Calculated properties

F1 Lu1 O1 in No. 70 by DFT (r2SCAN) -> density 9.27 g/cm³, energy above competing phases 52 meV/atom, cohesive energy 6.78 eV/atom
Hf4 Na1 Pd2 Tc3 in No. 123 by DFT (r2SCAN) -> density 11.67 g/cm³, cohesive energy 5.88 eV/atom, states at Fermi level 0.706 per eV per atom